Calculated properties

| crystal | symmetry | case | theory | remark | result |
|---|---|---|---|---|---|
| tetragonal Rh2ScSi2(100) surface | I4/mmm, tetragonal | 5.9 Å thick | r2SCAN+rVV10 | doubtful: it includes the strain energy of another functional's geometry | surface energy 2.35 J/m² |
| trigonal SnMgYb | P31m, trigonal | In(Sn) defect (next to 3 Mg and 6 Yb), on 1 of 9 sublattice sites | r²SCAN | - | change in cell volume per atom 0.067 % |
| tetragonal GaAg8(110) surface | I4/mmm, tetragonal | 12.1 Å thick | r²SCAN | - | density of states within about 0.2 eV of the Fermi energy 0.306 states/eV per atom |
| ZrTi3C2S2 | P3m1 | neutral C vacancy (next to 6 Ti), 32-atom cell, from the pure elements | r²SCAN | - | formation energy 3.18 eV |
| monoclinic CuLaSrSe3(010) surface | P21/m, monoclinic | 10.3 Å thick | WC | - | E_vac − E_CBM 3.74 eV |
| hexagonal CuCo5(11-20) surface | P-6m2, hexagonal | 6.2 Å thick | r²SCAN | - | magnetic moment 1.56 μ_B/atom |
| tetragonal Rh2FeTi3(110) surface | P4/mmm, tetragonal | 6.2 Å thick | MACE-MPA-0 (machine-learned potential) | - | surface energy 1.98 J/m² |
| trigonal AlCu9NiRu | P3m1, trigonal | neutral V(Cu) defect (next to 3 Al, 10 Cu and 1 Ru), 36-atom supercell | r2SCAN+rVV10 | - | density of states within about 0.4 eV of the Fermi energy 0.638 states/eV per atom |
| CoPd2PtNi8B4 | Cm | - | HSE03 | doubtful: it includes the strain energy of another functional's geometry | ΔE_mix vs. Amm2 PdPtNi4B2 and Amm2 CoPdNi4B2 -11.87 meV/atom |
| tetragonal Sn2Rh2Sr(101) surface | I4/mmm, tetragonal | 12.3 Å thick | PBEsol | - | work function φ 4.09 eV |
| Y4AgAl3 | P4/mmm | (110) surface, 7.5 Å film | r²SCAN | - | work function φ 3.59 eV |
| MnGa | R-3m | Ti substituting for Mn (site 1 of 3), 1 in 13 | r²SCAN | doubtful | density of states within about 0.4 eV of the Fermi energy 0.581 states/eV per atom; spin polarization around the Fermi energy -44.30 %; total spin moment per cell 36.6 Bohr magnetons; maximum site-projected spin moment 3.371 Bohr magnetons |